First-principles data

Calculations on the gas-phase reaction InH2(vinyl) → InH + C2H4 with ωB97M(2)//PBE0-D3(BJ) (remark: not checked against measurements) yield an activation enthalpy at 298 K (one step) of 230.4 kJ/mol.
With rev-vdW-DF2, we obtain for atomic H adsorbed on Rh(111) precovered with 2.5 acac per nm² (1.57 nm² cell, acac: acetylacetonate) (remark: this method missed its lab check on clean surfaces) a formation energy (against H2(g)) of -0.32 eV.
Calculations on the gas-phase dissociative ionization e⁻ + TiOCl → TiCl⁺ + O + 2 e⁻ with CCSD(T)//ωB97X-D3(BJ) (remark: not checked against measurements; some of this molecule's thresholds have a large triples correction) yield a thermochemical threshold energy at 0 K of 14.22 eV.
Calculations on Te on P's site in zinc-blende InP (F-43m) (charge +1) with HSE06 yield an on-site force constant of Te (in any direction) of 7.7 eV/Å².
With LAK on r2SCAN geometries, we obtain for a Ga atom (bonded to 4 O; 3.37 Å from the defect) (the higher in coupling of 2 such) at interstitial H (charge -1; as a hydroxyl; nearest metals Ga at 2.5 Å, Ga at 2.5 Å, Zn at 2.6 Å, Zn at 3.0 Å and In at 3.3 Å) in a-InGaZnO4 (remark: such values missed their lab check; a learned potential made the glass; it may ionize in a larger cell; metals trap two of the electrons, and in HSE06 such forms are almost never as stable as charge +1; includes a lasting rearrangement of the glass) a quadrupole coupling C_Q of ⁷¹Ga of 22.7 MHz.
With r2SCAN-D4//ωB97X-D3(BJ), we obtain for the gas-phase dissociative ionization e⁻ + tBuBr → tBu⁺ + Br + 2 e⁻ (parent molecule: tert-butyl bromide) a thermochemical threshold energy at 0 K of 9.55 eV.
With r2SCAN+rVV10//rev-vdW-DF2, we obtain for CH2OH adsorbed on the Ru (10-15) facet (remark: the same calculation in rev-vdW-DF2 missed its lab check) a formation energy (against CH4(g), H2O(g) and H2(g)) of 0.32 eV.
Calculations on the reaction Mo(Cp)* → Mo* + (Cp)* on Mo(321) with r2SCAN+rVV10//rev-vdW-DF2 (remark: the same calculation in rev-vdW-DF2 missed its lab check) yield an activation barrier from the adsorbed reactant of 0.43 eV.
With rev-vdW-DF2, we obtain for CH2CHC* on Si-terminated TiSi2(021) (C49 phase, cell with a < c < b) a net Bader charge on the adsorbate of -1.79 e, a work function change on adsorption (one adsorbate per 1.36 nm²) of -0.27 eV and a highest harmonic wavenumber of the adsorbate of 3003 cm-1.
Calculations on the gas-phase dissociative ionization e⁻ + Mo(CO)5(PMe3) → Mo(CO)5 + PMe3⁺ + 2 e⁻ with ωB97M-V//ωB97X-D3(BJ) (remark: not checked against measurements) yield a thermochemical threshold energy at 0 K of 9.72 eV.
With transition-state theory with Eckart tunneling on ωB97M-V//ωB97X-D3(BJ), we obtain for the oxidative addition W(CO)5(g) + CH3OH(g) → WH(CH3O)(CO)5(g) (remark: this method missed its lab check on rates; may be far slower at low pressure) a log10 of the rate constant in cm³ molecule⁻¹ s⁻¹ (100 °C, high-pressure limit) of -23.3, a log10 of the rate constant in cm³ molecule⁻¹ s⁻¹ (200 °C, high-pressure limit) of -21.3, a log10 of the rate constant in cm³ molecule⁻¹ s⁻¹ (300 °C, high-pressure limit) of -20.0 and a log10 of the rate constant in cm³ molecule⁻¹ s⁻¹ (400 °C, high-pressure limit) of -19.0.
Calculations on Cr substituting for Ga (CrGa) in AsGa (net spin 3 μB at charge 0 and 4 μB at charge -1) with DD-r2SCAN (remark: from an extrapolated curve; such barriers missed their lab check, and real ones can be far lower) yield a classical capture barrier from the configuration-coordinate curves (electron capture at charge 0) of 0.45 eV and a classical capture barrier from the configuration-coordinate curves (hole capture at charge -1) of 0.77 eV.
With r2SCAN, we obtain for Sn substituting for Si (SnSi) in fluorite-type CoSi2 (Fm-3m) (remark: not checked against measurements) a relaxation volume of 10.2 Å³, a slope of the formation energy with tensile biaxial strain in the (001) plane of -101 meV/% and a slope of the formation energy with tensile strain under uniaxial stress along [100] of -31 meV/%.
With ωB97M-V//ωB97X-D3(BJ), we obtain for gaseous Mo(NCMe) (name: (acetonitrile)molybdenum) (remark: a ground state's spin is unsure) a Mo 5s share of the extra electron's orbital in the relaxed anion of 39 %, a Mo 4d share of the extra electron's orbital in the relaxed anion of 22 %, a C 2s share of the extra electron's orbital in the relaxed anion of 4 %, a share of the extra electron's orbital in the relaxed anion that lies outside the free atoms' occupied shells of 27 % and a root-mean-square radius of the extra electron's orbital in the relaxed anion of 2.5 Å.
With r2SCAN, we obtain for an O atom (bonded to 1 Ga and 3 Zn; 2.61 Å from the defect) at an O vacancy holding one H (charge +1; as H on metal; the missing O was bonded to 1 Ga and 3 Zn; nearest metals Ga at 1.8 Å, Zn at 1.9 Å, Zn at 2.4 Å, Zn at 3.0 Å and Zn at 3.2 Å) in a-GaZnO (Ga:Zn = 1:2) (remark: not checked against measurements; a learned potential made the glass; without the cell's charged background, about 0.2 eV higher per unit of positive charge; with the core hole its sign may differ) an initial-state O 1s binding-energy shift (relative to its element's mean in the defect-free film) of 0.35 eV and an initial-state O 1s binding-energy shift (relative to the same atom without the defect) of 0.18 eV.
Calculations on the band of the C-C stretch of CH bonded to two C and Hf (mixed with the bend of CH bonded to two C and Hf; the highest in wavenumber of 4 such; one mode per cell) at the reacting site after the step O-H* + Hf(MeCp)2Me(OMe) → O-Hf(MeCp)2(OMe)* + CH4 on hydroxylated α-Al2O3(0001) surface with 15.3 bridging OH groups per nm² (1.4 nm² cell) with r2SCAN+rVV10 (remark: not checked against measurements; the product may have lower forms) yield an infrared intensity (per cell, field normal to the surface) of 0.1 km/mol.
With RPBE, we obtain for the Zr adatom on Al-terminated D023 Al3Zr(112) (ideal cut, lowest-energy termination) (remark: not checked against measurements; uses lower magnetic states in which it wasn't relaxed) an effective formation energy (against the bulk, stoichiometric crystal at 300 °C) of 1.61 eV.
Calculations on ordinary oxygen site in the vicinity of the interface of amorphous Al2O3 on amorphous InGaZn4O7 (1.3 Å into the amorphous Al2O3 from interface 2, total charge +1, reaction: O-H → H on another O, sought towards the channel's middle) with HISS (remark: one path at one site in one model; the products have a lower arrangement; not checked against measurements) yield a reverse barrier of 0.39 eV.
Calculations on a surface Cu atom (bonded to 9 Cu, and to Mo of the adsorbate; 0.2 Å below the adsorbate-free surface's top heavy atom) beside intact adsorbed MoCl5 on pristine Cu(111) (coverage 1.14 per nm²) with RPBE ΔSCF on r2SCAN+rVV10 geometries (remark: its lab check passed, but had no case like this; may include a change of magnetic state) yield a core-level Cu 2p3/2 binding energy (from the Fermi level, calibrated to one measured line) of 932.84 eV and a core-level Cu 2p3/2 binding-energy shift (relative to the substrate's own line) of 0.03 eV.
Calculations on O2(ads) on Ti5Si3(0001) with Si/Ti termination with optB88-vdW//rev-vdW-DF2 (remark: the same calculation in rev-vdW-DF2 missed its lab check; the program warned about an electronic state; some starts fell apart, so it may be short-lived) yield an adsorption energy (negative if bound) of -2.51 eV and a formation energy (against H2O(g) and H2(g)) of 2.26 eV.
Calculations on a Ga dangling bond (backed by three N) near the interface of Si3N4 on the polar faces of GaN (0.6 Å into the GaN from interface 1, the Ga face, (0001), of GaN against Si3N4, total charge 0, reaction: Ga• + H2 → Ga-H + H) with HISS (remark: one path at one site in one model; the released atom ends up bonded, not free; an end point may not be fully relaxed; not checked against measurements) yield an energy of the final state relative to the neutral dangling bond alone and H2 in the gas of 1.16 eV and a reaction energy from separated reactants to separated products of 0.95 eV.
With PBEsol + Boltzmann transport with a constant mean free path, we obtain for alpha-Bi2Pd (C2/m) (r2SCAN structure, axes b < c < a) (remark: the same calculation in r2SCAN missed its lab check) an ordinary weak-field Hall coefficient at 295 K (negative if electron-like) (averaged over directions) of 2.33 ×10⁻¹⁰ m³/C.
Calculations on bcc Mo(211) under a thin melt-quenched Si3N4 layer (layer of 48 atoms per nm², mean of 2 samples, 146 Å² surface cell) with LAK + Boltzmann transport (remark: the same calculation in r2SCAN missed its lab check; a learned potential made the layer) yield a diffuseness 1 - p of electron scattering (share of drift momentum lost, 0 if specular) of 0.738, an added resistivity times thickness per surface of a thick film (averaged over current directions) of 8.75 μΩ cm nm, an added resistivity times thickness per surface of a thick film (current along [1-1-1]) of 7.54 μΩ cm nm and an added resistivity times thickness per surface of a thick film (current along [01-1]) of 9.95 μΩ cm nm.
With r2SCAN on r2SCAN+rVV10 geometries, we obtain for intact adsorbed AlEt3 on (0001) surface of β-Si3N4 with NH2 and NH coverages of 6.0 and 6.0 nm⁻² (coverage 0.67 per nm²) a shift of the vacuum level by the adsorbate (relative to the adsorbate-free surface) of 1.04 eV.
Calculations on an O atom (bonded to 2 In and 1 Zn; 2.96 Å from the defect) at interstitial H (charge -1; as H on metal; nearest metals In at 1.8 Å, Zn at 2.3 Å, Zn at 2.6 Å, Zn at 2.7 Å and In at 3.2 Å) in a-InZnO (In:Zn = 1:1) with r2SCAN (remark: not checked against measurements; a learned potential made the glass; usually not the lowest form at this charge; without the cell's charged background, about 0.2 eV higher per unit of positive charge; with the core hole its sign may differ) yield an initial-state O 1s binding-energy shift (relative to its element's mean in the defect-free film) of -0.72 eV and an initial-state O 1s binding-energy shift (relative to the same atom without the defect) of -0.55 eV.
Calculations on an O atom (bonded to 3 Al at 1.73 to 1.89 Å; 2.2 Å from the defect's centre; 3.0 Å into the amorphous Al2O3 from the interface at the Ga face (0001) of GaN) at an O vacancy (charge 0; 3.6 Å into the amorphous Al2O3 from the interface at the Ga face (0001) of GaN) in a stack of Al2O3 on (0001) GaN with PBEsol ΔSCF on HSE06 geometries (remark: atoms' shifts narrowly missed their lab check; one small model of the interface; the glass has partly ordered) yield a core-level O 1s binding-energy shift (relative to the mean line inside the amorphous Al2O3 without the defect) of -0.67 eV, an initial-state part of the O 1s shift (relative to the mean line inside the amorphous Al2O3 without the defect) of -0.49 eV and a final-state (screening) part of the O 1s shift (relative to the mean line inside the amorphous Al2O3 without the defect) of -0.18 eV.
Calculations on Ge migration by the vacancy mechanism in zinc-blende GaP (F-43m) (path: the lowest for long-range travel, on Ga's site, paired with a vacancy of Ga, charge -2) with r2SCAN (remark: not checked against measurements) yield a migration barrier at a hydrostatic volume change of -1.5% of 2.309 eV, a migration barrier at a hydrostatic volume change of +1.5% of 2.303 eV, a migration barrier at +2% biaxial strain in the (001) plane in the most favourable orientation of 2.174 eV, a migration barrier at -1% strain under uniaxial stress along [110] in the most favourable orientation of 2.244 eV and a migration barrier at +1% strain under uniaxial stress along [110] in the most favourable orientation of 2.277 eV.
Calculations on trisilylamine adsorbed on hydroxylated monoclinic ZrO2(-111), with 4.5 bridging OH per nm² (coverage 0.75 per nm², intact) with r2SCAN+rVV10 yield a shortest bond from adsorbate N to surface Zr of 2.50 Å, a shortest bond from adsorbate H to surface Zr of 2.15 Å, a shortest bond from adsorbate Si to surface O of 1.82 Å, a largest change in Si-N bond length on adsorption of 0.182 Å and a largest change in Si-H bond length on adsorption of 0.154 Å.
Calculations on O⁺ fragment ion production via e⁻ + TeOCl → TeCl + O⁺ + 2e⁻ in the gas phase with CCSD(T)//ωB97X-D3(BJ) (remark: not checked against measurements) yield a thermochemical threshold energy at 0 K of 17.13 eV.
Calculations on w-Al0.67Sc0.33N:B with B at 16.7% of cation sites ((0001) film at -2% biaxial strain, one quasi-random Al24Sc16B8N48 cell, single domain) with r2SCAN+rVV10 (remark: this method missed its lab check) yield a piezoelectric constant d33,f of a clamped film (along its normal) of 7.13 pm/V.
With transition-state theory on r2SCAN+rVV10, we obtain for one He atom in SiN:H (amorphous, H content 20 at.%, model Si44N62H26) (at one cell's bottleneck, in a ring of 6 Si and 6 N atoms, centred 1.65 Å from the nearest atom of the undisturbed glass, closest contact He to H 1.76 Å) (remark: not checked against measurements; the glass is a bond-switching model; uncertain by an order of magnitude or more; a real film may be far more permeable) a log10 of the permeability in mol/(m s Pa) (that cell's, dilute gas, 25 °C) of -31.3, a log10 of the permeability in mol/(m s Pa) (that cell's, dilute gas, 200 °C) of -24.6 and a log10 of the permeability in mol/(m s Pa) (that cell's, dilute gas, 400 °C) of -21.2.
With HSE06, we obtain for a vacancy of N beside a vacancy of N in free-standing monolayer h-BN (remark: such values missed their lab check) a transition level above valence band (+2/+1) of -1.17 eV, a transition level relative to the vacuum level (+2/+1) of -7.74 eV, a transition level above valence band (+1/0) of 0.70 eV, a transition level relative to the vacuum level (+1/0) of -5.87 eV, a transition level above valence band (0/-1) of 4.48 eV and a transition level relative to the vacuum level (0/-1) of -2.09 eV.